| formula | space group | case | method | remark | result |
|---|---|---|---|---|---|
| non-crystalline In-Zn oxide of metal composition In:Zn = 2:1 | - | O atom (bonded to 4 In; 3.48 Å from the defect) at an O vacancy holding one H (charge +1; as H on metal; the missing O was bonded to 2 In and 2 Zn; nearest metals Zn at 2.2 Å, Zn at 2.3 Å, In at 2.3 Å, In at 2.6 Å and In at 3.0 Å) | LAK on r²SCAN geometries | such values missed their lab check; a learned potential made the glass | ¹⁷O quadrupolar coupling constant C_Q -1.80 MHz |
| monoclinic zirconia | P21/c | Hf atom occupying a Zr lattice site neighboring a C atom occupying an O lattice site, charge +1, spin 1/2, on the O site with 3 Zr at a mean 2.09 Å, about C1 symmetry, nucleus: O with 3 Zr at 2.13 to 2.29 Å and 1 Hf at 2.14 Å, 2.68 Å from the atom with the most spin | r²SCAN on HSE06 geometries | - | CQ(¹⁷O) -0.81 MHz; integrated spin magnetization in the atom's Voronoi volume 0.014 electrons |
| the reaction CH3CH2OH* → CH3CH2O* + H* on Ir(111) precovered with 3.1 acac per nm² | - | 1.61 nm² cell, acac: acetylacetonate | rev-vdW-DF2 | this method missed its lab check on clean surfaces' barriers; the layer has a lower arrangement that the search missed; the layer rearranges into a lower form than its reference; the search may have missed a lower arrangement of the layer; any barrier to entering the layer is left out | transition-state energy relative to the gas-phase reactant 0.23 eV |
| polar orthorhombic (Pca21) ZrO2 with Sc on 12.5% of the cation sites and compensating vacancies on 3.12% of the O sites | - | clamped to the polar phase's (001) plane at +2% biaxial strain, in its own lowest orientation, one quasi-random Zr28Sc4O62 cell | r²SCAN+rVV10 | not checked against measurements | shortest pseudocubic lattice parameter 5.008 Å; length of the middle pseudocubic axis 5.165 Å; longest pseudocubic lattice constant 5.336 Å |
| the aqueous equilibrium [Hf(OH)4(H2O)2] + C6H9NO6 ⇌ [Hf(C6H6NO6)(OH)(H2O)3] + 2 H2O | - | ligand, in any protonation state: nitrilotriacetate | PBE0-D3(BJ)/SMD//B3LYP-D4 with no outer waters | not checked against measurements, and ωB97M-V/SMD's mean absolute error on binding constants is 9.3 log units | decadic logarithm of Keq at 25 °C 20.4 |
| VN (vanadium nitride) | P-6m2 | solute Cr atoms, chemical-potential range limited by precipitation of the pure elements or by vacancies forming spontaneously, without other compounds as competing phases | optB86b-vdW on r²SCAN geometries | not checked against measurements | activation energy for interstitial diffusion at equilibrium under V-rich conditions, referenced to the most stable site 8.63 eV; activation energy for interstitial diffusion at equilibrium under N-rich conditions, referenced to the most stable site 11.36 eV |
| h-boron nitride | - | vacant B site neighboring a N-on-B antisite defect, at the measured lattice, charge 0, spin 1/2, about Cs symmetry, nucleus: N with 3 N at 1.23 to 1.39 Å, part of the defect, 3.92 Å from the atom with the most spin | r²SCAN on HSE06 geometries | in a test radical the isotropic part was over 25% off the all-electron value | isotropic part of the nitrogen-14 hyperfine tensor -0.81 MHz; axial part b of the ¹⁴N hyperfine interaction (A∥ = a_iso + 2b) 0.23 MHz |
| Fd-3m Si with [Ti_Si] = 1.5×10²¹ cm⁻³ (3.12% of lattice sites) | - | neutral dopants arranged periodically, fixed undoped r2SCAN cell, without spin-orbit interaction | TASK on r²SCAN geometries | not checked against measurements | number of free carriers each dopant contributes to the host bands 0.00 |